Simulation summary

(2×1)-reconstructed Ge(100) surface with each dimer atom capped by one H, Xe atom (no bond to the surface) of reacted XeF2 (split into Xe (with no bond to the surface) and 2 × F (on Ge)), adsorbed at an areal density of 0.78/nm² by r2SCAN on r2SCAN+rVV10 geometries (remark: other products may be lower) -> ground-state q_Bader(Xe) 0.01 e, Q_Bader of Xe (final state, incl. core-hole charge) 0.95 e, Bader electrons gained by the adsorbate upon core-hole creation (overestimates the charge transfer) 0.07
amorphous SiBCN with 8% H (modelled as Si28B24N54C8H10), one Xe atom, at one cell's bottleneck, in a ring of 5 Si, 4 B, 1 C and 8 N atoms, centred 1.65 Å from the nearest atom of the undisturbed glass, closest contact Xe to H 2.00 Å, at the transition state by r2SCAN+rVV10 (remark: the glass is a bond-switching model) -> QTAIM charge of Xe 0.07 e, largest atomic displacement u_max (glass atoms only) 0.38 angstrom, glass strain energy 0.63 eV